Calculated properties

| formula | symmetry | system | theory | remark | result |
|---|---|---|---|---|---|
| Ag<sub>2</sub>ReF<sub>6</sub> | P-3m1 | - | DFT (LDA) | - | largest atomic spin magnetic moment 2.403 μ_B |
| HfNb<sub>2</sub>Cu | P4/mmm | - | PET-OMat-S (machine-learned potential) | - | E<sub>form</sub> 0.11 eV/atom |
| In<sub>2</sub>SnGeGa<sub>2</sub>Se<sub>6</sub> | Amm2 | +1.5% biaxial strain in the (001) plane | DFT (r2SCAN) | - | average DOS within approximately ±0.4 eV of the Fermi level 0.372 states/eV per atom; elastic strain energy 3.055 meV per atom; ⟨σ<sub>∥</sub>⟩ (tension positive) 1.260 GPa |
| Sc<sub>5</sub>Sb<sub>4</sub>Te | I4/m | - | AM05 | - | cell volume per atom 24.5 Å³ per atom |
| Hf3Co2Pt2Si5 | Pmm2 | - | DFT (PBEsol) | - | E<sub>form</sub> -0.75 eV/atom |
| MoMnIr<sub>2</sub> | P4/mmm | - | DFT (r2SCAN) | doubtful | average DOS within approximately ±0.2 eV of the Fermi level 0.680 states/eV per atom; avg. Fermi velocity v<sub>F</sub> 4.539 10⁵ m/s; spin polarization near E<sub>F</sub> -9.69 %; largest atomic spin magnetic moment 2.989 μ_B |
| La2Mn2Al2C | C2/m | spins alternating (010) planes | DFT (r2SCAN) | doubtful: it includes the strain energy of another functional's geometry | energy difference ΔE with respect to the ferromagnetically initialised state -29.57 meV per Mn atom |
| W<sub>2</sub>MoSe<sub>6</sub> | P-6m2 | +1.5% biaxial strain in the (0001) plane | HSE06+D3 | - | theoretical minimum direct energy gap 1.588 eV; harmonic average of the effective mass of holes over crystal directions 0.803 m_e; elastic strain energy 6.636 meV per atom; ⟨σ<sub>∥</sub>⟩ (tension positive) 3.416 GPa |